DFT results

Compound & Case & Method & Remark & Si vacancy formation energy [eV] \\
\hline
Si self-diffusion in bulk diamond-cubic Si & net charge 0 e & r²SCAN & not checked against measurements; not relaxed in its magnetic state & 4.06 \\